Computed values

crystal & method & remark & reaction energy for separately adsorbed reactants and products [eV] \\
\hline
reaction Al(CH3CH(CH2)CH3)2I* → Al(CH3CH(CH2)CH3)I* + CH3CH(CH2)CH3* on Al-terminated θ-CuAl2(001) & rev-vdW-DF2 & this method puts whole depositions too far uphill & -0.14 \\